NaInSe2 (space group I-42d); WC (remark: doubtful: it includes the strain energy of another functional's geometry); enthalpy of formation: -0.78 eV atom⁻¹